Calculations on CsI [P63/mmc] with DFT-PBE yield a magnetic moment of 0.00 μB/atom.

Calculations on ZnSn(BO3)2 [R-3] with hybrid DFT (HSE06) yield a magnetic moment of 0.00 μB/atom.

Calculations on rhombohedral Sr2BN2Br [R-3m] with r²SCAN+rVV10 yield a magnetic moment of 0.00 μB/atom.

With r²SCAN+rVV10, we obtain for Rb2K2O(O2) [C2/m] a magnetic moment of 0.00 μB/atom.

With DFT-PBE, we obtain for cubic potassium mercury fluoride K2HgF6 [Fm-3m] a magnetic moment of 0.00 μB/atom.

With DFT (r2SCAN), we obtain for hexagonal tantalum cobalt silicide TaCo3Si2 [P6/mmm] (remark: the magnetic order is undecided) a magnetic moment of 0.00 μB/atom.

Calculations on CuGaSe2 [C222] with hybrid DFT (HSE06) yield a magnetic moment of 0.00 μB/atom.

Calculations on cubic Ba2MnTeO6 [Fm-3m] with DFT-PBE yield a magnetic moment of 0.00 μB/atom.